At the G0W0@ωB97X-D3(BJ)//ωB97X-D3(BJ) level, gaseous hmds (name: bis(trimethylsilyl)aminyl radical) (remark: not checked against measurements) shows a binding energy of occupied level 19 (counted from the highest, with levels of like energy grouped) of 22.6 eV, a binding energy of occupied level 20 (counted from the highest, with levels of like energy grouped) of 22.9 eV, a binding energy of occupied level 21 (counted from the highest, with levels of like energy grouped) of 24.1 eV and a binding energy of occupied level 22 (counted from the highest, with levels of like energy grouped) of 25.2 eV.